Calculated properties

| Crystal | Symmetry | System | Theory | avg. NN distance rNN [Å] | Slab thickness between the outermost nuclei [Å] | Shortest interatomic contact [Å] |
|---|---|---|---|---|---|---|
| L10 FePd | P4/mmm, tetragonal | (110) surface plane, 7.6 Å film | DFT-PBEsol | 2.561 | 5.683 | 2.536 |